Computed values

formula  case  method  remark  Zr 3d5/2 binding energy (referenced to the vacuum level of the adsorbate-free surface, calibrated to one measured line) [eV]
clean (1̄11) face of ZrO₂ in the monoclinic phase  surface Zr atom (bonded to 7 O, and to O of the adsorbate; 1.4 Å below the adsorbate-free surface's top heavy atom) beside reacted SiMe3(OMe) (split into C3H9Si (on O) and CH3O (on Zr)), adsorption density 0.75 nm⁻²  r2SCAN ΔSCF on r2SCAN+rVV10 geometries  its lab check passed, but had no case like this; its calibration, in a metal, may not carry over; other products may be lower; less sure for a transition metal in a compound  186.44
hydroxylated (001) surface of monoclinic HfO₂ with 7.6 bridging OH groups per nm²  Zr atom (in C11H24N3Zr; bonded to 3 N and 2 C, and to 2 O of the surface) of reacted ZrCp(NMe2)3 (turned into C11H24N3Zr (with H from the slab, on Hf and O)), adsorption density 0.95 nm⁻²  r2SCAN ΔSCF on r2SCAN+rVV10 geometries  its lab check passed, but had no case like this; its calibration, in a metal, may not carry over; other products may be lower; less sure for a transition metal in a compound  186.01